## BiScS2 in C2/c
r2SCAN meta-GGA results
intermediate-to-maximum principal plasma frequency ratio: 0.90
integrated solar absorptance A$_{sol}$ of an optically flat surface: 56 %
daylight transmittance at a film thickness of 200 nm: 0.00 %
quasi-static Q$_{LSPR}$ (−ε$_{1}$/ε$_{2}$) at 555 nm: 0.00
optical reflectivity at a wavelength of 555 nm: 37 %
ΔR between polarizations at 555 nm: 19 points

## L12 AgAu3 in Pm-3m, (221) surface
r2SCAN meta-GGA results
electron work function: 4.83 eV

## CuCaO$_{2}$ in Cmcm, orthorhombic
r²SCAN+U results
atomic volume: 12.5 Å3/atom

## Al$_{3}$Ni$_{4}$Ge in Im-3m, cubic
r2SCAN meta-GGA results
magnetization M: 0.00 μ_B/atom

## BiLiSe$_{2}$ in P4$_{1}$2$_{1}$2, tetragonal
r²SCAN+rVV10 results
mass density: 6.43 g/cm^3
E$_{hull}$ (compound itself excluded from the hull): 27 meV per atom
atomization energy per atom: 3.19 eV/atom

## WTiO$_{5}$ in Cm, monoclinic
r²SCAN+U, of the electrons alone, at long wavelengths results
optical birefringence: 0.065
index of refraction (n): 2.170

## Na$_{2}$LaAgB$_{2}$O$_{6}$ in P2$_{1}$/c, monoclinic
HSE06 hybrid DFT results
calculated energy band gap: 4.15 eV

## CrTm$_{2}$SbO$_{7}$ in Imma, orthorhombic, temperature: 300
r²SCAN+U results
four-phonon contribution to the total scattering rate of heat-carrying phonons at room temperature (BTE, r2SCAN+U): 17.9 %
Λ$_{50}$ (r2SCAN+U phonon BTE, 300 K): 12.1 nm

## BiCuLi$_{2}$ in F-43m, cubic, (331)-oriented surface
r2SCAN meta-GGA results
E$_{surf}$: 0.50 J m-2

## TaAcO$_{4}$ in Pbca, orthorhombic
r2SCAN meta-GGA results
atomic volume: 14.5 Å3/atom

## YMoB$_{2}$O$_{6}$ in R-3, rhombohedral
r²SCAN, at 300 K with vibrations results
vibrationally corrected r²SCAN volume at room temperature: 11.03 Å3/atom

## V2RuSi in Ama2
anisotropic Eliashberg theory in PBEsol results
anisotropic Eliashberg T$_{c}$: 0.3 K

## Bi$_{6}$PtIr$_{7}$Sb$_{3}$S$_{7}$ in R3, rhombohedral
r²SCAN+rVV10 results
atomic volume: 19.9 Å3/atom

## HfSe$_{2}$S in P2$_{1}$/m, monoclinic, carriers: both
HSE06 hybrid DFT results
minimum eigenvalue of the electron effective mass tensor at the HSE06 level: 0.08 m_0
largest principal electron effective mass (HSE06): 5.05 m_0
assured electron density-of-states effective mass (HSE06): 1.00 m_0
n-type Fermi surface complexity factor N$_{v}$*K* from HSE06: 9.2
assured HSE06 conduction-band complexity factor: 9.2
HSE06 minimum direct CB1–CB2 splitting near the CBM: 0.10 eV

## Cu2CdP8 in C2/c
Boltzmann equation in r²SCAN+rVV10 results
remark: without scattering by electrons; metallic, and in good metals electrons carry most of the heat; the lattice part leaves out scattering by electrons, so may be too high
anisotropy factor κ$_{lat}$(max)/κ$_{lat}$(min) at room temperature from the BTE with the r2SCAN meta-GGA: 1.57
lattice thermal conductivity along the least conductive direction at room temperature (BTE, r2SCAN): 0.83 W/(m·K)
average lattice thermal conductivity at room temperature from the Boltzmann transport equation with r2SCAN: 1.01 W/(m·K)

## BeS2 in Pa-3
r2SCAN meta-GGA results
TDDFT absorption depth at 30.4 nm: 302.7 nm
TDDFT absorption depth at 58.4 nm: 11.6 nm
TD-DFT reflectivity R at λ = 30.4 nm: 0.51 %
TD-DFT reflectivity R at λ = 58.4 nm: 27.4 %
attenuation length at λ = 30.4 nm normalized to its value at λ = 58.4 nm: 26.2